one Ne atom on free-standing monovacancy (V_C) graphene
functional: rev-vdW-DF2 on r²SCAN+rVV10 geometries
remark: r2SCAN+rVV10 missed its lab check on the few such cases measured; a lower path may be missing; partly strain, at r2SCAN+rVV10's lattice constant
relative energy of the membrane-crossing TS (free gas + sheet = 0): 6.65 eV
ΔE‡ for passage through the sheet from the physisorption well: 6.68 eV

HF-mediated Si–O bond scission in the SiO₂ model cluster Si(OH)F₂-OSiH₃ in water, 4 additional explicit waters, etchant concentration 1 mol/L, associative mechanism, alternative to the lowest-energy path located
functional: DLPNO-CCSD(T)/CBS//B3LYP-D4 plus ωB97M-V/SMD solvation
remark: this method missed its lab check
overall free-energy barrier ΔG‡ (25 °C, largest climb from the reactants or any earlier minimum): 49.1 kJ/mol

reaction MoH2Cp2* → MoHCp2* + H* on Si-terminated tetragonal MoSi2(112) precovered with 3.0 (Cp) per nm², cell cross-section 1.65 nm^2
functional: r²SCAN+rVV10//rev-vdW-DF2
remark: the same calculation in rev-vdW-DF2 missed its lab check on clean surfaces' barriers; the search may have missed a lower arrangement of the layer; it binds differently on the clean surface
TS energy shift, covered minus clean surface, gas-referenced: 0.71 eV

Ga-Zn-O in the amorphous phase (Ga:Zn at. ratio 1:1), Ga atom (bonded to 4 O; 3.66 Å from the defect) at interstitial H (charge +1; as a hydroxyl; nearest metals Zn at 2.3 Å, Ga at 2.3 Å, Zn at 2.4 Å, Ga at 2.6 Å and Ga at 2.6 Å)
functional: LAK on r²SCAN geometries
remark: such values missed their lab check; a learned potential made the glass
⁷¹Ga C_Q: -8.8 MHz

unsupported (110) slab of rutile TiO₂ (space group P42/mnm) containing 6 cation layers, 2×1, bare, 1 La for Ti and 1 interstitial H per cell (38 Å²), dopants in the topmost cation layer
functional: r²SCAN on r²SCAN+rVV10 geometries
remark: the same calculation in r2SCAN+rVV10 missed its lab check
relative energy of La at this site vs. the film center (negative if more stable here): -1.733 eV per La

amorphous Zr₂Al₂O₇ with one added Ir atom, charge state +2, E_F at midgap, averaged over the lowest-energy site of each cell
functional: PBEsol on r²SCAN geometries
remark: not checked against measurements; a learned potential made the glass
dissolution energy relative to bulk Ir: 3.58 eV
solution energy referenced to the isolated Ir atom: -4.80 eV

La,W-codoped polar orthorhombic Hf₀.₅Zr₀.₅O₂ (Pca2₁) with 6.25% La and 3.12% W on the cation sites, σ = 0, Zr₁₅Hf₁₄La₂WO₆₄ SQS (one configuration), lowest path found for P reversal of 32 f.u., no constraint on the path
functional: PBEsol
remark: not checked against measurements
energy barrier for polarization reversal: 22.5 meV per formula unit

GaInO₄Zn (P2/m), defect pair of gallium on the zinc site and an indium vacancy, ordered-cation cell, In site, coordination number 6 (O), d_avg = 2.19 Å, M = 2 μB (q = 0), M = 1 μB (q = -1)
functional: DD-r²SCAN
remark: one charge is never the lowest (negative U); the same atoms are lower as another defect; such values missed their lab check
vertical luminescence energy for conduction-band electron capture, initial defect charge 0: 1.18 eV
vertical absorption energy for exciting an electron from the defect at charge -1 to the conduction band: 3.95 eV
E_em for hole capture at q = -1 (vertical, if radiative): 0.13 eV
optical ionization energy (vertical) for hole detrapping from charge 0: 2.90 eV